t-phase HfO2 (space group P42/nmc) with 6.25 cation% Ca and 12.5 cation% Nb, unstressed, disorder represented by a single Hf26Nb4Ca2O64 quasirandom cell by r2SCAN+rVV10 (remark: the tetragonal cell is distorted, and is tetragonal only on average) => ECN of O 3.0, average bond length of O 2.102 Å
tetragonal (P42/nmc) Hf0.25Zr0.75O2 with La on 12.5% of the cation sites and compensating vacancies on 3.12% of the O sites, stress-free, one quasi-random Zr21Hf7La4O62 cell by r2SCAN+rVV10 (remark: the tetragonal cell is distorted, and is tetragonal only on average) => ECN of O 3.3, average bond length of O 2.167 Å
Ga-doped antipolar orthorhombic Pbca Hf0.25Zr0.75O2 with 6.25% Ga on the cation sites and 1.56% charge-compensating O vacancies on the O sites, unstressed, disorder represented by a single Zr23Hf7Ga2O63 quasirandom cell by r2SCAN+rVV10 => ECN of O 3.4, average bond length of O 2.129 Å
Sr-doped antipolar orthorhombic Pbca Hf0.5Zr0.5O2 with 3.12% Sr on the cation sites and 1.56% charge-compensating O vacancies on the O sites, -2% biaxial strain relative to the polar phase's (111) plane, lowest-energy orientation for this phase, one Zr16Hf15SrO63 SQS cell by r2SCAN+rVV10 => ECN of O 3.4, average bond length of O 2.125 Å
antipolar orthorhombic (Pbca) ZrO2 with Sc on 12.5% of the cation sites and Mo on 6.25% of the cation sites, stress-free, one quasi-random Zr26Sc4Mo2O64 cell by r2SCAN+rVV10 => ECN of O 3.3, average bond length of O 2.122 Å
germanium-doped Hf0.75Zr0.25O2, orthorhombic, space group Pbcn (No. 60), 3.12% cation-site doping, unstressed, disorder represented by a single Hf23Zr8GeO64 quasirandom cell by r2SCAN+rVV10 => ECN of O 2.9, average bond length of O 2.076 Å
Pca2₁ HfO2 with Al on 12.5% and W on 6.25% of the cation sites, unstressed, disorder represented by a single Hf26Al4W2O64 quasirandom cell by r2SCAN+rVV10 => ECN of O 3.0, average bond length of O 2.066 Å
tetragonal (P42/nmc) ZrO2 with Y on 6.25% of the cation sites and W on 3.12% of the cation sites, stress-free, one quasi-random Zr29Y2WO64 cell by r2SCAN+rVV10 => ECN of O 3.3, average bond length of O 2.143 Å
Sc/H co-substituted polar orthorhombic Hf0.5Zr0.5O2, Sc at 3.12% of the cation sublattice and H at 1.56% of the anion sublattice, unstressed, disorder represented by a single Zr16Hf15ScO63H quasirandom cell by r2SCAN+rVV10 => ECN of O 3.4, average bond length of O 2.136 Å, ECN of H 3.0, average bond length of H 2.182 Å
monoclinic P21/c HfO2 co-doped with Sr (3.12%) and W (3.12%) on the cation sublattice, unstressed, disorder represented by a single Hf30SrWO64 quasirandom cell by r2SCAN+rVV10 => ECN of O 3.4, average bond length of O 2.122 Å
(Y, Ta):HfO2, antipolar orthorhombic Pbca, Y/(all cations) = 6.25%, Ta/(all cations) = 6.25%, -2% biaxial strain relative to the polar phase's (001) plane, lowest-energy orientation for this phase, one Hf28Y2Ta2O64 SQS cell by r2SCAN+rVV10 => ECN of O 3.4, average bond length of O 2.130 Å
ZrO2 (polar orthorhombic, Pca2_1) co-doped with La on 3.12% and Sc on 3.12% of cation sites, with charge-compensating vacancies on 1.56% of the O sublattice, unstressed, disorder represented by a single Zr30LaScO63 quasirandom cell by r2SCAN+rVV10 => ECN of O 3.4, average bond length of O 2.146 Å